compound & case & method & remark & energy relative to the adsorbed state F* [eV] \\
\hline
subsurface interstitial F under the Co/Si-terminated CoSi(100) surface & the most weakly bound atom of an adsorbed layer of 5.1 F atoms/nm² (4 per cell), with the others left on the surface, most stable site 2.15 to 4.3 Å deep & RPBE on rescaled rev-vdW-DF2 geometries & the same calculation in rev-vdW-DF2 missed its lab check on pure metals; metastable, as a structure with a displaced host atom lies lower & 5.69 \\
subsurface F interstitial in Si-terminated C49-TiSi$_2$(021) & axes a < c < b, the most weakly bound atom of an adsorbed layer of 9.8 F atoms/nm² (8 per cell), with the others left on the surface, most stable site 2.37 to 4.73 Å deep & r²SCAN+rVV10 on rescaled rev-vdW-DF2 geometries & the same calculation in rev-vdW-DF2 missed its lab check on pure metals; the real surface would probably be partly covered by its own adatoms & 3.66 \\
interstitial F in the subsurface of Si-terminated NiSi$_2$(111) & the most weakly bound atom of an adsorbed layer of 9.8 F atoms/nm² (5 per cell), with the others left on the surface, most stable site 2.58 to 5.16 Å deep & RPBE on rescaled rev-vdW-DF2 geometries & the same calculation in rev-vdW-DF2 missed its lab check on pure metals; reference state: metastable, as a structure with another adatom moved lies lower & 3.66 \\
Al-terminated θ-CuAl$_2$(001) with subsurface interstitial F & 1.4 F atoms/nm², most stable site 2.15 to 5 Å deep & rev-vdW-DF2 & this method missed its lab check on pure metals; reference state: not fully relaxed & 1.26 \\